As measured, CuInS2 (chalcopyrite, I-42d) has an electron affinity of 4.04 eV. When the (001) face of CuAu-ordered copper indium disulfide [P-4m2, No. 115] (terminated by a half layer of Cu over S, from the bulk band edges) is calculated with r2SCAN, the E$_{vac}$ − E$_{CBM}$ is 4.61 eV.

We ran HSE06 on the (110) face of barium tritelluride [P-42$_1$m, No. 113] (terminated by a half layer of Ba over Te, from the bulk band edges) and found that its E$_{vac}$ − E$_{CBM}$ is 2.12 eV.

When the (110) face of chalcopyrite silver thioaluminate (terminated by S over AgAl, from the bulk band edges) is calculated with r2SCAN, the E$_{vac}$ − E$_{CBM}$ is 3.87 eV.

When the (20-1) face of Ba1 Cu2 F8 [C2, No. 5] (terminated by F over F and Cu, from the bulk band edges) is calculated with HSE06, the E$_{vac}$ − E$_{CBM}$ is 7.00 eV.

We ran r2SCAN+rVV10 on the (01-12) face of Gd$_2$(C$_3$H$_2$O$_6$)$_3$·6H$_2$O [R32, No. 155] (terminated by O (out of HO) over C, H (out of HO) and CHO, from the bulk band edges) and found that its E$_{vac}$ − E$_{CBM}$ is 2.97 eV.

When the (100) face of elpasolite Cs$_2$NaInF$_6$ (terminated by a half layer of Cs over F, from the bulk band edges) is calculated with r2SCAN, the E$_{vac}$ − E$_{CBM}$ is 0.65 eV.

We ran r2SCAN on the (010) face of S1 Te1 Zn2 [Cm, No. 8] (terminated by S1 Te1 Zn2 over S1 Te1 Zn2, from the bulk band edges) and found that its E$_{vac}$ − E$_{CBM}$ is 3.78 eV.

We ran r2SCAN on the (10-10) face of Al2 O6 W1 [P-31m, No. 162] (terminated by AlO$_2$ over WO$_2$, from the bulk band edges) and found that its E$_{vac}$ − E$_{CBM}$ is 3.34 eV.

We ran r2SCAN+U on the (001) face of O6 Sr1 W2 [C2/m, No. 12] (terminated by a half layer of Sr over 3 O, from the bulk band edges) and found that its E$_{vac}$ − E$_{CBM}$ is 1.02 eV.

We ran HSE06 on the (10-11) face of Br6 Cd1 Rb4 [R-3c, No. 167] (terminated by a half layer of Cd over Br, from the bulk band edges) and found that its E$_{vac}$ − E$_{CBM}$ is 3.05 eV.

When the (10-10) face of B2 K3 Nb3 O12 [P-62m, No. 189] (terminated by a half layer of O over K, from the bulk band edges) is calculated with HSE06, the E$_{vac}$ − E$_{CBM}$ is 4.53 eV.

When the (01-12) face of Ca1 Ni4 O8 [R-3m, No. 166] (terminated by O over O and 2 Ni, from the bulk band edges) is calculated with r2SCAN+U, the E$_{vac}$ − E$_{CBM}$ is 5.95 eV.

When the (100) face of Cs1 F1 O7 P2 Si1 [P2$_1$, No. 4] (terminated by O over F, O and Si, from the bulk band edges) is calculated with HSE06, the E$_{vac}$ − E$_{CBM}$ is 2.01 eV.

We ran r2SCAN on the (100) surface of Li5NBr2 [Immm] (ending in Li5NBr2 over Li5NBr2, from the bulk band edges) and found that its E$_{vac}$ − E$_{CBM}$ is 1.57 eV.

When the (01-12) face of manganese metagermanate ilmenite (terminated by O over O and Mn, from the bulk band edges) is calculated with r2SCAN+U, the E$_{vac}$ − E$_{CBM}$ is 3.21 eV.

We ran r2SCAN+rVV10 on the (001) surface of CuInTeS [I212121] (ending in half a plane of Te over In, from the bulk band edges) and found that its E$_{vac}$ − E$_{CBM}$ is 4.20 eV.